revPBE run on silver mercury oxide (AgHgO) (space group #123) finished: V/N = 19.6 Å^3/atom
PBEsol run on GaInNAs (space group #156), under biaxial strain of +2% in the (0001) plane finished: V/N = 19.3 Å^3/atom